According to transition-state theory on r2SCAN+rVV10 (no better than guessing on published processes), the initial uptake of bis(ethylcyclopentadienyl)ruthenium after the inhibitor butylphosphonic acid (100 Pa; a full layer wherever it stays) on bare Mo(110) vs. methylated a-SiO$_2$ as a SiOCH model (2.8 nm⁻² Si-CH$_3$, 1.4 nm⁻² OH) (precursor at 10 Pa) (remark: this method missed its lab check on sticking probabilities; first steps on ideal surfaces, not a film's selectivity; one patch of a glass that a learned potential made; the slab may have a lower form; this approach missed its lab check on selectivity; uptake on Mo(110) may be too low) has a log10 of the uptake rate ratio of Mo(110) to SiOCH at 150 °C of -77.1, a log10 of the uptake rate ratio of Mo(110) to SiOCH at 250 °C of -62.4 and a log10 of the uptake rate ratio of Mo(110) to SiOCH at 350 °C of -52.4.